Computed values

Calculations on Ni on Ga's site in wurtzite GaN (P63mc) (net spin 3 μB at charge 0 and 2 μB at charge -1) with r2SCAN + one-dimensional multiphonon theory with HSE06 coupling (remark: from an extrapolated curve; such values missed their lab check badly, and real capture can be far faster) yield a direct multiphonon capture cross-section at 300 K (electron capture at charge 0) of 1.2e-17 cm².